Within PET-MAD-S 1.6 (machine-learned potential), SnZnAu₂S₄ [I4̄2m] is found to have a heat of formation of -0.3 eV atom⁻¹.
Within r²SCAN, Sn₂ZnCdK₄ [C2/m] (C2/m order with 33% unlike pairs) is found to have a heat of formation of -0.3 eV atom⁻¹.